Task: estimate the AFQMC result for trigonal ordered MgSe₀.₅Te₀.₅ (No. 156).
Answer: cohesive energy per atom 3.301 eV per atom

Q: What does AFQMC give for trigonal Sr₂SiN₂F₂ (No. 164)?
A: The cohesive energy per atom is 4.907 eV per atom.

Q: What does AFQMC give for CsI3 (R-3m)?
A: The cohesive energy per atom is 2.155 eV per atom.

Q: What does AFQMC give for wurtzite BAs (No. 186)?
A: The cohesive energy per atom is 4.626 eV per atom.

Q: What does AFQMC give for orthorhombic AlAsO₄ (No. 65)?
A: The cohesive energy per atom is 5.181 eV per atom.

Q: What does AFQMC give for tetragonal CsRbH₂Br₄ (No. 97)?
A: The cohesive energy per atom is 2.662 eV per atom.

Task: estimate the AFQMC result for orthorhombic PNSe (No. 24).
Answer: cohesive energy per atom 3.658 eV per atom

Q: What does AFQMC give for trigonal Se (P3121)?
A: The cohesive energy per atom is 2.596 eV per atom.
When it is measured, the cohesive energy is 227.1 kJ/mol (atomisation enthalpy at 298 K).

Task: estimate the AFQMC result for rhombohedral CaZnSe₂ (No. 166).
Answer: cohesive energy per atom 3.484 eV per atom

Q: What does AFQMC give for GeS2 (P42/nmc)?
A: The cohesive energy per atom is 3.737 eV per atom.
Experimentally, GeS2 (phase not stated) has a cohesive energy of 3.63 eV per atom (heats of formation).

Task: estimate the AFQMC result for BeCdGeO4 (I-4).
Answer: cohesive energy per atom 4.878 eV per atom

Task: estimate the AFQMC result for orthorhombic BaS₃ (No. 41).
Answer: cohesive energy per atom 3.990 eV per atom

Q: What does AFQMC give for tetragonal NaCuC₂ (No. 123)?
A: The cohesive energy per atom is 4.710 eV per atom.

Task: estimate the AFQMC result for trigonal Ca₃P₂ (No. 164).
Answer: cohesive energy per atom 3.715 eV per atom

Q: What does AFQMC give for orthorhombic BaO₂ (No. 71)?
A: The cohesive energy per atom is 4.457 eV per atom.

Q: What does AFQMC give for orthorhombic CsNO₂ (No. 44)?
A: The cohesive energy per atom is 3.711 eV per atom.

Task: estimate the AFQMC result for rhombohedral KBr₂Cl (No. 166).
Answer: cohesive energy per atom 2.128 eV per atom

Q: What does AFQMC give for monoclinic TlPF₄ (No. 5)?
A: The cohesive energy per atom is 3.750 eV per atom.

Task: estimate the AFQMC result for BaSrCl2Br2 (P4mm).
Answer: cohesive energy per atom 4.221 eV per atom

Q: What does AFQMC give for triclinic AlPTeSe₃ (No. 1)?
A: The cohesive energy per atom is 3.257 eV per atom.

Task: estimate the AFQMC result for monoclinic Na₂Li₃InO₄ (No. 5).
Answer: cohesive energy per atom 3.773 eV per atom

Q: What does AFQMC give for monoclinic AsSCl (No. 11)?
A: The cohesive energy per atom is 2.840 eV per atom.

Q: What does AFQMC give for trigonal MgZn₂As₂ (No. 164)?
A: The cohesive energy per atom is 2.380 eV per atom.

Task: estimate the AFQMC result for Li2Ga2S3Se (C2).
Answer: cohesive energy per atom 3.790 eV per atom